FeNiSi (Pnma); DFT-PBEsol; net magnetic moment μ: 0.50 μB/atom
Cu3VSe2S2 (Cmm2), (201) surface; DFT-r2SCAN (remark: may be polar); surface energy per unit area: 0.63 J m⁻²
ThAuAl2 (010) surface (No. 63); DFT-r2SCAN; surface energy per unit area: 1.65 J m⁻²
MoPt2 (No. 71); DFT-r2SCAN; B0: 296 GPa
La2FeAlO6 (No. 148), oxygen self-interstitial; r2SCAN+U; binding energy of an extra oxygen atom to the host lattice: -1.63 eV; change in cell volume induced by one extra oxygen atom: 12.2 Å3; M_tot(host cell + one O atom) − M_tot(host cell): 0.00 Bohr magnetons; magnitude of ΔV on incorporation of one O atom: 12.18 Å3
LaPdBi (No. 216); r2SCAN+rVV10; theoretical density: 9.23 g/cm3; decomposition energy (negative if stable): -83 meV per atom; atomization energy per atom: 4.83 eV per atom
SrPdIn4 (No. 63); r2SCAN+rVV10; crystal elongation from the Wulff construction: 1; equilibrium morphology flatness: 1.017; percentage of total facet area from the dominant form in the equilibrium morphology: 33 %; weighted surface energy of the Wulff shape: 0.94 J m⁻²; formation energy of a 5-nanometer particle: -0.381 eV per atom; sphericity of the Wulff shape: 0.96
Pr7P5Te (Cmcm); DFT-r2SCAN; V/N: 28.5 Å3/atom
Rb2TaNiSe4 (No. 15); DFT-HSE06; computed Eg^dir: 2.44 eV; computed Eg (with SOC): 2.41 eV
ThRu3B2 (11-22) surface (No. 191); DFT-r2SCAN; surface energy per unit area: 2.19 J m⁻²
SrIBr (No. 62); r2SCAN+rVV10; theoretical density: 4.93 g/cm3; decomposition energy (negative if stable): -16 meV per atom; atomization energy per atom: 3.84 eV per atom
NbSeS (No. 164), nonmagnetic calculation; r2SCAN+rVV10; theoretical density: 5.44 g/cm3; atomization energy per atom: 5.28 eV per atom; density of states at the Fermi energy: 0.972 per eV per atom
V16Se15Cl (No. 42); DFT-r2SCAN; maximum on-site magnetic moment: 2.47 Bohr magnetons; net magnetization: 0.00 T; energy advantage of parallel spin alignment over the best alternative arrangement: -213 meV per magnetic atom
Zr2Se (No. 58); r2SCAN+rVV10; modulus of rigidity (G): 62 GPa; Young modulus: 161 GPa
mackinawite (FeS) (P4/nmm), no spin; DFT-r2SCAN; E_form: -0.31 eV per atom [expt.: FeS (phase not stated): formation enthalpy -95.06 kJ/mol, or -0.4926 eV/atom (298 K)]
MnTiO3-II; r2SCAN+U+rVV10; E_form: -2.81 eV per atom [expt.: MnTiO3 (pyrophanite, R-3): formation enthalpy -1350.7 kJ/mol (298 K)]
MgCN2 (No. 166); DFT-r2SCAN; net magnetic moment μ: 0.00 μB/atom
laitakarite (Bi4Se3); r2SCAN+rVV10; theoretical density: 8.30 g/cm3; decomposition energy (negative if stable): 5 meV per atom; atomization energy per atom: 2.92 eV per atom; density of states at the Fermi energy: 0.04 per eV per atom
orthorhombic LaTiO3; r2SCAN+U; modulus of rigidity (G): 66 GPa; Young modulus: 174 GPa
Ca3InO (110) surface (No. 221); DFT-r2SCAN; workfunction: 2.48 eV
MgCu6Al6 (Immm); DFT-r2SCAN; V/N: 13.9 Å3/atom
Bi5AlGeO12 (No. 5); DFT-r2SCAN; computed Eg: 1.28 eV
PrNi2Ga3 (Cmcm); DFT-r2SCAN; V/N: 16.4 Å3/atom
ZrNbSb (112) surface (No. 62); DFT-r2SCAN; surface energy per unit area: 1.58 J m⁻²